DFT results

Q: What does PBE give for AgBiK$_{2}$ (I4/mmm, No. 139)?
A: The density is 3.69 g/cm³, the energy above competing phases is 133 meV/atom, the cohesive energy is 1.91 eV/atom and the states at Fermi level is 0.03 per eV per atom.

Task: estimate the r2SCAN+U result for potassium nonachloroditungstate(III) (R3, No. 146).
Answer: density 3.36 g/cm³

Task: estimate the r2SCAN result for Li5GeAs3 (Imm2).
Answer: density 3.37 g/cm³, energy above competing phases -19 meV/atom and cohesive energy 2.91 eV/atom
Experimentally, Li5GeAs3 (Fm-3m) has a density of 3.27 g/cm³ (x-ray density).

Task: estimate the r2SCAN+rVV10 result for Hg$_{5}$S$_{6}$W$_{3}$ (P31m, No. 157).
Answer: density 9.31 g/cm³, energy above competing phases 52 meV/atom, cohesive energy 3.92 eV/atom and states at Fermi level 0.00 per eV per atom

Task: estimate the r2SCAN result for BiO$_{3}$Rb$_{2}$ (Cm, No. 8).
Answer: density 5.48 g/cm³, energy above competing phases 51 meV/atom and cohesive energy 3.42 eV/atom

Q: What does r2SCAN give for Cs$_{3}$Cu$_{3}$Se$_{4}$ (Immm, No. 71) (nonmagnetic calculation)?
A: The density is 4.85 g/cm³, the cohesive energy is 3.12 eV/atom and the states at Fermi level is 0.47 per eV per atom.

Task: estimate the r2SCAN+U result for Ba$_{2}$CoO$_{7}$Ti$_{2}$ (P$\bar{4}$2$_{1}$m, No. 113).
Answer: density 4.39 g/cm³ and energy above competing phases 61 meV/atom

Task: estimate the r2SCAN+U result for AlBeMnO4 (P21).
Answer: density 4.18 g/cm³ and energy above competing phases 35 meV/atom

Q: What does r2SCAN give for SrCdPF (P4/nmm)?
A: The density is 5.13 g/cm³ and the cohesive energy is 3.80 eV/atom.

Q: What does r2SCAN give for AsCuSiZr (P4/nmm, No. 129)?
A: The density is 6.62 g/cm³, the energy above competing phases is 10 meV/atom, the cohesive energy is 4.96 eV/atom and the states at Fermi level is 0.15 per eV per atom.

Task: estimate the PBE result for half-Heusler AlLiSi.
Answer: density 1.97 g/cm³ and cohesive energy 3.42 eV/atom

Task: estimate the r2SCAN+U result for I$_{3}$KMn (Pnma, No. 62).
Answer: density 4.29 g/cm³ and energy above competing phases 9 meV/atom

Task: estimate the r2SCAN result for double perovskite Ba2MgWO6 (Fm-3m).
Answer: density 7.21 g/cm³, energy above competing phases -54 meV/atom and cohesive energy 6.08 eV/atom

Task: estimate the r2SCAN result for Fe$_{3}$SiTi$_{2}$ (P6$_{3}$/mmc, No. 194) (nonmagnetic calculation).
Answer: density 6.62 g/cm³, cohesive energy 4.88 eV/atom and states at Fermi level 1.61 per eV per atom

Task: estimate the r2SCAN result for La$_{2}$O$_{5}$Sr$_{2}$ (Cmcm, No. 63).
Answer: density 5.70 g/cm³, energy above competing phases 51 meV/atom and cohesive energy 6.17 eV/atom

Q: What does r2SCAN give for CdInLa (P6$_{3}$/mmc, No. 194)?
A: The density is 7.24 g/cm³, the cohesive energy is 3.04 eV/atom and the states at Fermi level is 0.47 per eV per atom.